DFT results

According to HISS, the (11-20) surface of IrCo2 (space group P-6m2) (6.5 Å film) (remark: not the ground state) has a theoretical band gap of 0.00 eV.

At the vdW-DF-cx level, Ga₂GeSe(110) (space group I4̄2d) (6.1 Å film) shows a theoretical band gap of 0.22 eV.

At the HSE12s level, Al₄Cu₂RhCo (space group Cmm2) shows a theoretical band gap of 0.00 eV.

At the hybrid DFT (HSE06) level, Eu₂PI(112̄0) (space group R3̄m) (8.5 Å film) (remark: doubtful) shows a theoretical band gap of 1.02 eV.

According to DFT (r2SCAN), CuCo₄ (space group R3̄m) has a theoretical band gap of 0.00 eV.

At the hybrid DFT (HSE06) level, SnIn₅Ag₂(010) (space group Cm) (4.8 Å film) shows a theoretical band gap of 0.00 eV.

According to r2SCAN+D4, Al₂SiS (space group I4̄2d) has a theoretical band gap of 1.40 eV.

According to DFT (PBEsol), RuV₈(110) (space group I4/mmm) (18.8 Å film) has a theoretical band gap of 0.00 eV.

According to hybrid DFT (HSE06), Al₅AgNi₄ (space group P4/mmm) has a theoretical band gap of 0.00 eV.

According to r2SCAN-L, a (100) film of Ga₂Nb₂Ti (about 14 Å thick (on the ordered crystal's own axes)) has a theoretical band gap of 0.00 eV.

At the PBEsol+DMFT level, BiFeO₄ (space group I4₁md) shows a theoretical band gap of 0.00 eV.

According to HISS, Ag₂Te₂Se(001) (space group C2/m) (17.1 Å film) has a theoretical band gap of 0.00 eV.

According to GW (G0W0@r2SCAN), GaAgTeSe (space group I2₁2₁2₁) has a theoretical band gap of 0.70 eV.

At the hybrid DFT (HSE06) level, ZnTe (space group Pmmn) shows a theoretical band gap of 2.10 eV. Experimentally, ZnTe (F-43m) has a band gap of 2.26 eV (298 K).

At the hybrid DFT (HSE06) level, a (110) film of AlCuCoIr (about 8 Å thick, with Ga for the outermost Al) shows a theoretical band gap of 0.00 eV.

According to HISS+SOC, PBr₅(001) (space group Pbcm) (8.4 Å film) has a theoretical band gap of 2.88 eV.